near-interface Si dangling bond backed by three Si, HfSiO$_{4}$ on Si(001), 0.6 Å into the Si from interface 1, the upper (001) face of Si against HfSiO4, total charge +1, reaction: Si-H + H in a bond of the channel → bare Si + H2; HISS (remark: one path at one site in one model; the H2 is bound to the site; the same calculation in HSE06 missed its lab check); energy of the transition state relative to the final state: 0.58 eV
clean (001) surface of silicon with 2×1 periodicity, reaction BH3(g) → BH2* + H* (dissociative adsorption) at neighbouring atoms of two dimers in one row (bare Si and bare Si), surface cell area 2.36 nm²; r²SCAN+rVV10 (remark: this method missed its lab check on barriers; a higher saddle may lie on the way; the path was followed in a higher electronic state; the saddle covers only a later part of the step; the saddle covers only part of the step); ΔE‡_rev: 0.67 eV
an O vacancy near the interface of GeO2 on Ge(001), 2.1 Å into the amorphous GeO2 from interface 1, total charge 0, reaction: Ge-Ge + HF → Ge-F + H-Ge; RPBE (remark: one path at one site in one model; not checked against measurements); energy of the transition state relative to the final state: 1.49 eV
fluorinated wurtzite ZnO(0001), with 5.6 bridging F per nm², etch step *ZnF + *O + HF(g) + H2O(g) → *ZnF-F + *O-H + H2O(g), where F is shared with Zn and Zn (HF splitting its H-F bond over ZnF and O, with H2O as the proton's relay), at a site with one O that starts bonded to Zn at 1.94, Zn at 2.01, Zn at 2.04 and Zn at 2.05 Å, 1.08 nm² cell; r²SCAN+rVV10 (remark: not checked against measurements; a barrierless path may exist; a higher saddle may lie on the way; the barrier may be largely the molecule's release from another site; the polar slab has an unscreened field; the saddle covers only a later part of the step; the saddle covers only part of the step); reverse activation barrier with respect to the adsorbed final state: 0.72 eV